Calculated properties

| formula | symmetry | measured | functional | remark | formation energy [eV atom⁻¹] |
|---|---|---|---|---|---|
| YAu4In | F-43m | - | r²SCAN | doubtful: it includes the strain energy of another functional's geometry | -0.44 |
| WMo3S8 | Imm2 | - | r²SCAN+rVV10 | doubtful: it includes the strain energy of another functional's geometry | -1.03 |
| Mg3ZnO4 | R-3m | - | MACE-MPA-0+D3(BJ) (machine-learned potential) | - | -2.60 |
| SnGe7Si4 | P3m1 | - | BLYP | - | 0.09 |
| c-Na3SbS4 | - | - | LDA | doubtful: it includes the strain energy of another functional's geometry | -0.89 |
| SnS2 | P4_2/mnm | SnS2 (hexagonal, P-3m1): formation enthalpy -153.6 kJ/mol (298.15 K) | GGA-PBEsol | - | -0.25 |
| ZnF2 | Pbcn | ZnF2 (P42/mnm): formation enthalpy -179 kcal/mol | GGA-PBE | - | -2.34 |
| Sn6SSe2Te3 | C2/m | - | rSCAN | doubtful: it includes the strain energy of another functional's geometry | -0.32 |